| formula | case | theory | remark | enthalpy at 298 K relative to the separated reactants [kJ/mol] |
|---|---|---|---|---|
| the reactant complex of the gas-phase protolysis Hf(N(CH3)2)3Cp + HCOOH → Hf(N(CH3)2)3(HCOO) + CpH | singlet | PBE0-D3(BJ)//ωB97X-D3(BJ) | not checked against measurements | -56.4 |
| product-side complex of the gas-phase silylation Ta(N(CH$_3$)$_2$)5 + SiH$_2$Cl$_2$ = Ta(N(CH$_3$)$_2$)4(SiHCl$_2$) + HN(CH$_3$)$_2$ | singlet spin state | PW6B95-D3(BJ)//ωB97X-D3(BJ) | not checked against measurements | -25.2 |
| ZrH$_2$Cl$_2$···SiH$_3$Cl product complex formed by gas-phase ligand exchange between ZrHCl$_3$ and SiH$_4$ | singlet spin state | r2SCAN-D4//ωB97X-D3(BJ) | not checked against measurements | 94.8 |
| initial complex formed between In(NH$_2$)$_2$F and NH$_3$ in the gas phase before protolytic cleavage to In(NH$_2$)$_3$ and HF | singlet spin state | ωB97M-V//ωB97X-D3(BJ) | not checked against measurements | -89.4 |
| complex formed between Pt(CH$_3$)$_2$(CO)$_2$ and OH prior to the gas-phase abstraction yielding Pt(CH$_2$)(CH$_3$)(CO)$_2$ and H$_2$O | total electron spin 1/2 | PW6B95-D3(BJ)//ωB97X-D3(BJ) | not checked against measurements | -48.0 |
| product complex of the gas-phase ligand exchange MoH2Cp2 + TiCl4 → MoHCp2Cl + TiHCl3 | singlet spin state | r2SCAN-D4//ωB97X-D3(BJ) | not checked against measurements | 51.5 |
| reactant complex of the gas-phase abstraction Al(CH3CH(CH3)O)(CH3)2 + O → Al(CH3C(CH3)O)(CH3)2 + OH | total spin 1 | r2SCAN-D4//ωB97X-D3(BJ) | not checked against measurements | -186.2 |
| prereaction complex for the ligand exchange ScHBr$_2$(g) + SiH$_4$(g) → ScH$_2$Br(g) + SiH$_3$Br(g) | singlet spin state | PBE0-D3(BJ)//ωB97X-D3(BJ) | not checked against measurements | -40.7 |
| product complex of the gas-phase abstraction Co(tmeda)Cl2 + OH → Co(CH3N(CH2)CH2CH2N(CH3)CH3)Cl2 + H2O | triplet; tmeda: tetramethylethylenediamine | ωB97M-V//ωB97X-D3(BJ) | not checked against measurements; spin-contaminated | -174.7 |
| prereaction complex for the ligand exchange Sn(CH$_3$)$_3$Cl(g) + Al(CH$_3$)$_3$(g) → Sn(CH$_3$)$_4$(g) + Al(CH$_3$)$_2$Cl(g) | singlet spin state | PW6B95-D3(BJ)//ωB97X-D3(BJ) | not checked against measurements | -50.9 |
| reactant complex of the gas-phase abstraction Ir(EtCp)(CO)2 + Cl → Ir(cyclo[C(CH2CH2)CHCHCHCH])(CO)2 + HCl | total electron spin 1/2 | ωB97M-V//ωB97X-D3(BJ) | not checked against measurements | -138.5 |
| prereaction complex for the ligand exchange Al(CH$_3$)$_2$Cl(g) + SiH$_2$I$_2$(g) → Al(CH$_3$)ClI(g) + SiH$_2$ICH$_3$(g) | singlet spin state | r2SCAN-D4//ωB97X-D3(BJ) | not checked against measurements | -29.3 |
| the reactant complex of the gas-phase ligand exchange TaH3Br2 + AlH3 → TaH4Br + AlH2Br | singlet | ωB97M-V//ωB97X-D3(BJ) | not checked against measurements | -148.9 |
| product complex (PC) for the silylation IrCl3(g) + SiHCl3(g) → Ir(SiCl3)Cl2(g) + HCl(g) | spin triplet | ωB97M-V//ωB97X-D3(BJ) | not checked against measurements; strong spin-orbit coupling is left out | -116.3 |
| intermediate in the gas-phase ligand metathesis HfF$_4$ + SnCl$_4$ → HfClF$_3$ + SnCl$_3$F | total spin 0, having both the existing and the new bonds | PBE0-D3(BJ)//ωB97X-D3(BJ) | not checked against measurements | -24.4 |
| product complex of the gas-phase protolysis NbCp(CO)4 + CH3OH → Nb(CH3O)(CO)4 + CpH | singlet spin state | PW6B95-D3(BJ)//ωB97X-D3(BJ) | not checked against measurements | 102.4 |